* Q³ α-cristobalite SiO2(101) surface (4.9 SiOH nm⁻²), band of the skeletal bend at CH bonded to two C and Hf (the lower in wavenumber of 2 such; 4 modes per cell) at the reacting site after the step O-H* + HfCp2Cl2 → O-Hf(C5H5)2Cl* + HCl, supercell cross-section 1.6 nm²: r2SCAN+rVV10 (remark: not checked against measurements; the product may have lower forms) absolute IR intensity A per cell (E-field perpendicular to the surface) 0.5 km/mol